Computed values

Calculations on the cubic hafnium oxide (110)/brownmillerite dicalcium aluminate (010) heterointerface with r2SCAN+rVV10 with HSE06 band edges yield an E_v(HfO2) - E_v(Ca2Al2O5) of -0.17 eV and an E_c(HfO2) - E_c(Ca2Al2O5) of -0.02 eV.

Calculations on ScSi(010)/Si(001) interface with In substituted for Si (0.42 × 10¹⁴ atoms per square centimeter) with r2SCAN (remark: a nearly equal site gives another shift; the Fermi level reaches a band edge; an idealized interface; this method failed its lab check) yield a change in the conduction-band Schottky barrier with dopant segregation (doped − undoped) of 0.00 eV.

With r2SCAN+rVV10, we obtain for tetragonal tungsten disilicide (001) grown on monoclinic HZO (001) [ferroelectric hafnia (100)] a shortest interfacial contact distance of 1.69 angstrom and an interfacial dipole energy of 0.32 eV.

Calculations on the gallium nitride/a-Ti2Y2O7 interface with r2SCAN (remark: a learned potential made the glass) yield a density of the dielectric of 4.333 g/cm^3 and an ion-clamped dielectric constant of the insulator of 4.188.

Calculations on Rh(001) on CuAlO2(01−12) (delafossite structure) with r2SCAN+rVV10 with HSE06 band edges yield a Φ_Bn of 2.09 eV.

Calculations on P63/mmc Cr2AlC(0001) on I41/amd YSi2(001) with r2SCAN+rVV10 yield a work of separation of 4.02 J/m², a shortest interfacial contact distance of 2.25 angstrom and a contact potential difference of 0.23 eV.

With r2SCAN+rVV10 with HSE06 band edges, we obtain for the hexagonal lanthanum fluoride selenide (10-10)/orthorhombic calcium hydride (001) heterointerface an E_v(LaSeF) - E_v(CaH2) of -0.04 eV and an E_c(LaSeF) - E_c(CaH2) of -1.73 eV.

With r2SCAN+rVV10, we obtain for tetragonal niobium phosphide (101) grown on orthorhombic bismuth indate (010) a shortest interfacial contact distance of 1.68 angstrom and an interfacial dipole energy of 0.47 eV.

Calculations on a cobalt disilicide contact to AlGaAs2 (001) with r2SCAN with HSE06 band edges (remark: this method failed a lab check: a barrier's change between two contacts on one III–V crystal; this method failed a lab check: a barrier's change between two nitrides or other such compounds on Si or Ge) yield a Φ_Bn of 1.00 eV and a Φ_Bp of 0.73 eV.

With r2SCAN with hybrid band edges, we obtain for the gallium nitride/a-Sc0.6Ca0.4O1.3 interface (remark: a learned potential made the glass; this method failed a lab check: barrier for electrons) an E_c(Sc0.6Ca0.4O1.3) - E_c(GaN) of 1.573 eV.

Calculations on I4/mmm WSi2(001) on Fd-3m Ag2MoO4(110) with r2SCAN+rVV10 (remark: this method failed a lab check: work of separation) yield a work of separation of 2.18 J/m².

With r2SCAN, we obtain for a NbCrN contact to c-BN (110) an interface energy of 2.80 J/m².

Calculations on the orthorhombic Ta3I7 (001)/tetragonal HgCdTe2 (001) [zincblende (100)] heterointerface with r2SCAN+rVV10 with HSE06 band edges yield an E_v(Ta3I7) - E_v(HgCdTe2) of -0.79 eV and an E_c(Ta3I7) - E_c(HgCdTe2) of 0.02 eV.

Calculations on rutile-type iridium oxide (100) grown on rhombohedral RbDyO2 (0001) with r2SCAN+rVV10 yield a shortest interfacial contact distance of 2.84 angstrom and an interfacial dipole energy of 4.80 eV.

With r2SCAN+rVV10, we obtain for cubic germanium telluride (110) grown on cubic yttrium dititanate (110) a work of separation of 0.46 J/m², a shortest interfacial contact distance of 1.84 angstrom and an interfacial dipole energy of 1.37 eV.

With r2SCAN+rVV10 with HSE06 band edges, we obtain for the hexagonal cadmium sulfide (10-10)/tetragonal barium titanate (100) heterointerface an E_v(CdS) - E_v(BaTiO3) of 1.55 eV and an E_c(CdS) - E_c(BaTiO3) of 0.45 eV.